Calculated properties

Ba2CaTi3O9 (barium calcium titanium oxide) (P3m1) was studied in HSE06, where its volume per atom equals 12.4 Å³ per atom.